Simulation summary

[GGA-PBE] vanadium nickel aluminum oxide (VNi2AlO6) in R3: maximum spin magnetic moment on a single atom = 1.476 Bohr magnetons
[PBE+U] gadolinium nickel platinum oxide (Gd2NiPtO6) in P21/c: maximum spin magnetic moment on a single atom = 6.840 Bohr magnetons
[PBE+U] strontium iron oxide (SrFe5O8) in P4/m: maximum spin magnetic moment on a single atom = 4.160 Bohr magnetons
[PBE+U] manganese iron fluoride (MnFeF5) in C2/c: maximum spin magnetic moment on a single atom = 4.650 Bohr magnetons
[r²SCAN] rhodium manganese oxide (Rh3MnO6) in Cmmm: maximum spin magnetic moment on a single atom = 4.290 Bohr magnetons
[r²SCAN] Ca3MnNb2O9 in P-3m1: maximum spin magnetic moment on a single atom = 4.440 Bohr magnetons
[LDA (VWN)] MnSe (manganese(II) selenide) in P63/mmc: maximum spin magnetic moment on a single atom = 3.672 Bohr magnetons
[GGA-PBE] tetragonal spinel zinc manganite, +2.4% uniaxial strain along [001] (remark: not the ground state): maximum spin magnetic moment on a single atom = 3.827 Bohr magnetons